{"formula": "a Si dangling bond (backed by three Si) near the interface of HfO2/SiO2 on Si(001)", "case": "0.6 Å into the Si from interface 4, the lower (001) face of Si against SiO2, total charge 0, reaction: Si• + H2 → Si-H + H", "xc": "hybrid DFT (HSE06)", "remark": "one path at one site in one model; the released atom ends up bonded, not free; an end point may not be fully relaxed; more than one step, with one saddle converged; the path dips below its end; this method missed its lab check", "reverse barrier [eV]": 0.69}